Formula; Symmetry; Case; Theory; Remark; Defect formation enthalpy with the Fermi energy at midgap [eV]; Favoured charge state with the Fermi energy at the middle of the band gap [e]
ZrSiO4; I41/amd; Ir on Zr's site, with the pure elements as reservoirs; r²SCAN with HSE06 band edges; not checked against measurements; 12.05; -1
ordered In0.125Al0.875N; Cm; interstitial molybdenum atom, ordered alloy, elemental reference states for all atomic chemical potentials; r²SCAN with HSE06 band edges; "a lower state may be missing; an unsure finite-size correction; not checked against measurements"; 6.93; 2